First-principles data

When one Au atom on defect-free freestanding single-layer 1H-MoS2 (at the first-order saddle point of the penetration path) is calculated with r2SCAN+rVV10, the E_def(sheet) is 7.80 eV.
We ran r2SCAN+rVV10 on tetragonal (P42/nmc) HfO2 with Lu on 12.5% of the cation sites and Nb on 12.5% of the cation sites (stress-free, one quasi-random Hf24Lu4Nb4O64 cell) and found that its Born effective charge Z* of Lu (average) is 3.98 e, its Born effective charge Z* of Hf (average) is 5.31 e, its Born effective charge Z* of Nb (average) is 5.94 e and its Born effective charge Z* of O (average) is -2.61 e.
When the gas-phase reaction SiHMe(OEt)2 → SiH(OEt)2 + Me is calculated with a collision-limit estimate on ωB97M(2)//PBE0-D3(BJ) (remark: not checked against measurements), the maximum possible log10 k∞ at 200 °C, k∞ in s⁻¹ is -25.6, the maximum possible log10 k∞ at 300 °C, k∞ in s⁻¹ is -17.8 and the maximum possible log10 k∞ at 400 °C, k∞ in s⁻¹ is -12.4.
When an In atom (bonded to 5 O and 1 H; to 6 O without the defect; 1.98 Å from the defect) at an O vacancy holding one H (charge +1; as H on metal; the missing O was bonded to 4 In; nearest metals In at 2.1 Å, In at 2.1 Å, In at 2.4 Å, In at 2.5 Å and In at 3.6 Å) in In-Zn-O in the amorphous phase (In:Zn at. ratio 1:1) is calculated with LAK on r2SCAN geometries (remark: such values missed their lab check, which had only other elements; a learned potential made the glass), the QCC C_Q for In-115 is 85 MHz.
We ran DD-PBE0 on HSE06 geometries on a Zn monovacancy (VZn) in IGZO (space group P2/m, #10) (Ga and Zn ordered in rows, charge +1, spin 1/2, about C1 symmetry, nucleus: In with 6 O at 2.15 to 2.25 Å, 3.97 Å from the atom with the most spin) (remark: the state is in doubt) and found that its ¹¹⁵In nuclear quadrupole coupling constant is 171 MHz and its Voronoi atomic spin population ρ is 0.000 electrons.
When an Al-on-Ga substitution (AlGa) in beta-gallium oxide (charge 0, on the Ga site with 6 O at 1.94 to 2.07 Å, atom: O with 2 Ga at 1.84 to 1.95 Å and 1 Al at 1.88 Å, 1.9 Å from the defect) is calculated with DFT-r2SCAN, the net Bader charge on O in the ground state is -1.40 e and the O Bader charge variation ΔQ with respect to the perfect lattice is -0.10 e.
When a free-standing 1.17 nm thick (10-10) film of Ru (space group P63/mmc) (10 atomic layers, both faces Ru-terminated and cut 0.78 Å above the next layer, with 8.7 N atoms/nm² adsorbed in an ordered layer on the top face, 300 K, current along [0001]) is calculated with PBEsol on rescaled r2SCAN geometries (remark: not checked against measurements; functionals differ widely on its moments), the Sharvin conductance per width GSh/W at a Fermi-level offset of -0.2 eV is 10.9 G₀/nm, the Sharvin conductance per width GSh/W at a Fermi-level offset of -0.1 eV is 11.8 G₀/nm, the Sharvin conductance per width GSh/W at a Fermi-level offset of +0.1 eV is 14.1 G₀/nm and the Sharvin conductance per width GSh/W at a Fermi-level offset of +0.2 eV is 13.9 G₀/nm.
We ran DFT-PBEsol on pseudomorphic Ni on fcc Co(110) (remark: the same calculation in r2SCAN+rVV10 missed its lab check on wetting) and found that its energy change per atom on transferring metal from its unstrained bulk to monolayer 1 (negative when it wets) is -0.13 eV, its energy cost per atom of growing monolayer 2 from strain-free bulk metal is 0.01 eV, its energy cost per atom of growing monolayer 3 from strain-free bulk metal is 0.00 eV, its excess surface energy of the monolayer-covered substrate over the bare substrate, bulk-metal reference is -0.24 J/m², its binding energy per atom of the first monolayer relative to free atoms (positive = bound) is 5.59 eV and its overlayer-to-subsurface energy difference per atom, E_sub − E_surf, for the first ML capped by one substrate layer is 0.12 eV.
We ran harmonic transition-state theory on r2SCAN+rVV10//rev-vdW-DF2 on the reaction AlCpCl2* → AlCl2* + (Cp)* on Al-terminated θ-CuAl2(001) (remark: the same calculation in rev-vdW-DF2 missed its lab check on barriers) and found that its decadic logarithm of the forward rate coefficient in s⁻¹ at 200 °C is 8.0, its decadic logarithm of the forward rate coefficient in s⁻¹ at 300 °C is 8.5, its decadic logarithm of the forward rate coefficient in s⁻¹ at 400 °C is 8.9, its log10 of the reverse rate constant in s⁻¹ at 300 °C, per site at unit coverages is 7.7 and its log10 of the reactive sticking coefficient at 300 °C is 0.0.
When the gas-phase dissociation AlCl3(SMe2)⁺ (in loosely held pieces) → AlCl2(SMe2) + Cl⁺ is calculated with ωB97M-V//ωB97X-D3(BJ) (remark: not checked against measurements), the reaction energy for dissociation at 0 K is 8.89 eV.
When F on O's site in amorphous Ga-Zn oxide (Ga:Zn = 1:2) (at an O site originally bonded to Zn at 1.96 Å, Zn at 1.97 Å, Zn at 1.99 Å, Zn at 2.00 Å) is calculated with DFT-r2SCAN (remark: a learned potential made the glass; not checked against measurements; one site in one model), the E_CBM - E(+/−) is -0.63 eV.
When monoclinic HfO2, space group P21/c, with Ce substituted on 6.25% of the cation sublattice (epitaxially strained to the (001) plane of the polar phase at -1% biaxial strain, in its own lowest-energy orientation, single Hf30Ce2O64 SQS) is calculated with r2SCAN+rVV10, the Born effective charge Z* of Ce (average) is 5.49 e, the Born effective charge Z* of Hf (average) is 5.18 e and the Born effective charge Z* of O (average) is -2.60 e.
We ran LC-ωPBE-D3(BJ)/SMD//B3LYP-D4 on Si–N bond cleavage in the silicon nitride cluster model Si(NH2)2F-NHSiH3 by two HF molecules in aqueous solution (explicit solvation by 3 extra waters, 1 molar etchant in preassociated form, associative channel) (remark: this method missed its lab check; probably overstates the barrier, as another protonated group would leave first; ωB97M-V's Si-N barriers are far below those from measured etch rates) and found that its Δ‡G at 25 °C (greatest increase from the reactants or any preceding local minimum) is 58.6 kJ mol⁻¹ and its log10(k_Eyring/s⁻¹) per bond at 25 °C with 1 mol/L pre-associated etchant is 2.5.
We ran HSE06-D3//r2SCAN+rVV10 on CH4 on hydroxyl-covered wurtzite ZnO (10-10) with μ1-OH, bridging OH and H2O densities of 3.0, 3.0 and 3.0 nm⁻², respectively (not dissociated, surface concentration 0.75E14 cm-2) (remark: not checked against measurements) and found that its ΔE_ads (negative means binding) is -0.20 eV.
When a Ga atom (bonded to 4 O; 3.78 Å from the defect) at an O vacancy (charge 0; the missing O was bonded to 1 In and 2 Ga; nearest metals Ga at 1.5 Å, Ga at 1.6 Å, In at 2.3 Å, In at 3.5 Å and Ga at 3.6 Å) in In-Ga-O in the amorphous phase (In:Ga at. ratio 1:1) is calculated with DFT-r2SCAN (remark: such values missed their lab check; a learned potential made the glass; includes a lasting rearrangement of the glass), the ⁷¹Ga quadrupole coupling C_Q (eQV_zz/h) is 25.0 MHz and the EFG asymmetry parameter η is 0.61.
We ran transition-state theory on rev-vdW-DF2//r2SCAN+rVV10 on the reaction Mo(CO)6 → Mo(CO)5* + CO* at a full inhibitor layer of 1,3-dimethylimidazol-2-ylidene (bound by IMe → C5H7N2* + ½ H2; 2.6 per nm²), less one molecule per cell, on bare Mo(110) surface (1.54 nm² slab cell, gas phase at 10 Pa) (remark: not checked against measurements; from a constrained structure, not a true saddle; with estimated vibrations) and found that its log10 of the rate constant of the reverse reaction in s⁻¹ at 250 °C is 9.5 and its log10 of the reaction probability at 250 °C is 0.0.
We ran r2SCAN+rVV10 on a substrate-free ZrO2 film 12 cation layers thick, cut parallel to the (001) plane of the monoclinic P21/c crystal (without adsorbed species) (remark: not checked against measurements) and found that its mean metal–ligand bond distance ⟨d⟩ in metal layer 1 numbered from the surface and averaged over the two faces is 2.068 angstrom, its mean metal–ligand bond distance ⟨d⟩ in metal layer 2 numbered from the surface and averaged over the two faces is 2.131 angstrom, its mean metal–ligand bond distance ⟨d⟩ in metal layer 3 numbered from the surface and averaged over the two faces is 2.139 angstrom, its mean metal–ligand bond distance ⟨d⟩ in metal layer 4 numbered from the surface and averaged over the two faces is 2.142 angstrom, its mean metal–ligand bond distance ⟨d⟩ in metal layer 5 numbered from the surface and averaged over the two faces is 2.143 angstrom and its mean metal–ligand bond distance ⟨d⟩ in metal layer 6 numbered from the surface and averaged over the two faces is 2.143 angstrom.
We ran rev-vdW-DF2 on the reaction WF* → W* + F* on Si-terminated tetragonal WSi2(112) (remark: this method puts whole depositions too far uphill) and found that its reaction energy E_rxn, non-interacting separate adsorbates is 0.49 eV.
We ran PBEsol on r2SCAN+rVV10 geometries on rutile TiO2 with 1 Mg for Ti and 2 F for O in 8 formula units (lowest arrangement found, stress-free, space group C2/m, the ideal rutile cell's axes a ≤ b) (remark: not checked against measurements) and found that its avg. O Born effective charge (BEC, aa component) is -2.73 e, its mean O BEC along b is -2.73 e, its Born effective charge along c averaged over all O ions is -3.43 e, its avg. F Born effective charge (BEC, aa component) is -1.67 e, its mean F BEC along b is -1.67 e and its Born effective charge along c averaged over all F ions is -1.58 e.
We ran DFT-r2SCAN on an O atom (bonded to 1 In, 1 Ga and 2 Zn; 3.61 Å from the defect) at interstitial H (charge -1; as H on metal; nearest metals Zn at 1.8 Å, In at 1.9 Å, Ga at 2.9 Å, Zn at 3.1 Å and In at 3.1 Å) in amorphous multicomponent oxide with In, Ga and Zn cations in a mole ratio of 3:2:1 (remark: not checked against measurements; a learned potential made the glass; usually not the lowest form at this charge; without the cell's charged background, about 0.2 eV higher per unit of positive charge; with the core hole its sign may differ) and found that its initial-state oxygen 1s core-electron binding energy minus its mean value in the film without defects is -0.18 eV and its initial-state ΔBE(O 1s) vs. the same atom without the defect is -0.10 eV.
When bis(ethylcyclopentadienyl)ruthenium adsorbed on a full inhibitor layer of butylphosphonic acid (bound by BuPO3H2 + OH* → PC4H10O3* + H2O; 0.7 per nm²) on methylated amorphous SiO2 with 2.8 Si-CH3/nm² and 1.4 OH/nm² (model of SiOCH) (in-plane cell area 1.45 nm²) is calculated with transition-state theory on rev-vdW-DF2//r2SCAN+rVV10 (remark: not checked against measurements; one patch of a glass that a learned potential made; the slab may have a lower form; with estimated vibrations), the Arrhenius activation energy Ea,des for desorption of the intact molecule, T = 250 °C is 0.72 eV, the base-10 logarithm of the rate constant for desorption of the intact molecule in s⁻¹ at 150 °C is 9.7, the base-10 logarithm of the rate constant for desorption of the intact molecule in s⁻¹ at 250 °C is 11.3 and the base-10 logarithm of the rate constant for desorption of the intact molecule in s⁻¹ at 350 °C is 12.4.
We ran r2SCAN ΔSCF on r2SCAN+rVV10 geometries on a C atom (in C9H24HfN3; bonded to 2 H, N and C; one of 3 alike) of the adsorbed product of the step N-H* + Hf(NEtMe)4 → N-Hf(NEtMe)3* + HNEtMe on (NH2 + H)/Si(100)-(2×1) (one pair per dimer, all NH2 on one side of the row) (adsorption density 0.85 nm⁻²) (remark: its lab check passed, but had no case like this; the product may have lower forms) and found that its binding energy Eb of the carbon 1s level with respect to the vacuum level of the surface without adsorbates (calibrated to one measured line) is 289.51 eV.
When a free-standing fluorite-type CeO2 (Fm-3m) nanosheet with (110) faces and 4 cation layers (without adsorbed species) is calculated with r2SCAN+rVV10 (remark: not checked against measurements), the in-plane surface stress τ in the direction of the 5.43 Å cell vector (positive in tension) is -0.93 N/m, the surface stress perpendicular to the 5.43 Å cell edge (tensile positive) is 3.21 N/m and the absolute shear surface stress along the 5.43 Å lattice vector is 0.01 N/m.
We ran transition-state theory on r2SCAN-D4//PBE0-D3(BJ) on the gas-phase reaction Rh(MeCp)(chd) + NH3 → Rh(NH2)(chd) + MeCpH (chd: 1,3-cyclohexadiene) (remark: not checked against measurements; the saddle lies below the separated products; the barrier from the reactants' complex may be much higher) and found that its decadic logarithm of the rate per molecule (s⁻¹) at T = 200 °C with 100 Pa of the co-reactant is -12.5, its decadic logarithm of the rate per molecule (s⁻¹) at T = 300 °C with 100 Pa of the co-reactant is -9.9 and its decadic logarithm of the rate per molecule (s⁻¹) at T = 400 °C with 100 Pa of the co-reactant is -8.1.
We ran ωB97M-V without VV10//ωB97X-D3(BJ) on gaseous Zn(vinyl)2 (name: divinylzinc) and found that its magnitude of the dipole moment is 0.12 D.
When the dissociation of adsorbed AlHF into adsorbed AlH and F on W(110) is calculated with harmonic transition-state theory on r2SCAN+rVV10//rev-vdW-DF2 (remark: the same calculation in rev-vdW-DF2 missed its lab check on barriers), the decadic logarithm of the forward rate coefficient in s⁻¹ at 200 °C is -1.0, the decadic logarithm of the forward rate coefficient in s⁻¹ at 300 °C is 1.3, the decadic logarithm of the forward rate coefficient in s⁻¹ at 400 °C is 2.9 and the log10 of the reverse rate constant in s⁻¹ at 300 °C, per site at unit coverages is 10.1.
We ran PBEsol ΔSCF on r2SCAN+rVV10 geometries on a surface Si atom (bonded to 3 N, and to N of the adsorbate; 0.1 Å below the adsorbate-free surface's top heavy atom) beside the adsorbed product of the step SiMe3(NMe2) → SiMe3* + NMe2* on bare β-Si3N4(0001) (coverage 0.67 per nm²) (remark: its lab check passed, but had no case like this; the surface is metastable, as it has a lower form; the product may have lower forms) and found that its binding energy Eb of the silicon 2p3/2 level with respect to the vacuum level of the surface without adsorbates (calibrated to one measured line) is 107.09 eV and its silicon 2p3/2 core-electron binding energy shift (ΔCEBE) from the same level in the substrate is 0.36 eV.
When the gas-phase dissociation 1,2,4,5-C6H2F4 → C6HF4 (SMILES Fc1[c]c(F)c(F)cc1F) + H (parent molecule: 1,2,4,5-tetrafluorobenzene) is calculated with ωB97M-V//ωB97X-D3(BJ) (remark: not checked against measurements), the bond cleavage energy at 0 K is 5.08 eV.
We ran DFT-r2SCAN on the Σ9 (114)[1-10] symmetric tilt grain boundary in fluorite NiSi2 (remark: a lower structure may exist; may depend on the cell's size) and found that its largest interstitial site radius, taken to the nearest atomic centre rather than the atom's surface is 2.52 angstrom.
When a Zn atom (bonded to 4 O; 3.94 Å from the defect) at an O vacancy (charge 0; the missing O was bonded to 2 Ga and 2 Zn; nearest metals Ga at 1.4 Å, Ga at 1.6 Å, Zn at 2.1 Å, Zn at 2.6 Å and Ga at 3.4 Å) in Ga-Zn-O in the amorphous phase (Ga:Zn at. ratio 2:1) is calculated with LAK on r2SCAN geometries (remark: such values missed their lab check; a learned potential made the glass), the ⁶⁷Zn quadrupolar coupling constant C_Q is 9.1 MHz.
We ran r2SCAN+rVV10//rev-vdW-DF2 on the reaction Ir(CH2CHCH2)3(g) + 21 N2O(g) → Ir(s) + 9 CO2(g) + 9/2 H2(g) + 21 N2(g) + 3 H2O(g) (remark: this method missed its lab check, putting depositions too far uphill) and found that its reaction energy (electronic) is -51.75 eV, its free energy change of the reaction at 200 °C, 1 bar of each gas is -63.97 eV, its free energy change of the reaction at 300 °C, 1 bar of each gas is -66.16 eV and its free energy change of the reaction at 400 °C, 1 bar of each gas is -68.40 eV.
We ran rev-vdW-DF2 on an adsorbed P atom on γ-TiAl(110) with Al termination and found that its shortest P–Al bond length between adsorbate and surface is 2.36 angstrom and its shortest P–Ti bond length between adsorbate and surface is 2.56 angstrom.